DFT results

formula & system & method & remark & stable defect charge state q from VBM to CBM of Si [e] \\
\hline
regular silicon-silicon bond near the interface of SiO$_2$ with (110) silicon (structural model 2) & Δz = 1.8 Å into Si from interface 2, bonded to 1 O, 3 Si & TASK & one site in one model; shallow levels aren't counted & 0.00 \\
Si$_4$O$_5$N$_2$ on (001) silicon & Si dangling bond (backed by three Si, a model of the Pb1 centre) with added O near the interface, at a depth of 1.1 Å in the Si from interface 2 & r²SCAN & one site in one model; shallow levels aren't counted; a lower structure may be missing; the passivant also bonds to other atoms & -1 \\